First-principles data

ωB97M-V//ωB97X-D3(BJ) predicts that gas-phase elimination of an atomic oxygen anion from SO<sub>2</sub>Br<sub>2</sub>⁻ to leave SOBr<sub>2</sub> (remark: not checked against measurements) has a dissociation energy at 0 K of 5.62 eV.
ωB97X-D3(BJ) predicts that the gas-phase reaction Mo(cyclo[CH2CHCHCHCHCHCH])(CO)2 + HOSiH2OSiH2OH → MoH(cyclo[CH2CHCHCHCHCHCH])(OSiH2OSiH2OH)(CO)2 (second reactant: a molecular model of a pair of neighbouring silanols; surface modeled: silica) (remark: a species has a lower, rearranged form) has a reaction entropy at 298 K and 1 bar of -201.0 J/(mol K) and a zero-point contribution to the reaction enthalpy of -0.1 kJ/mol.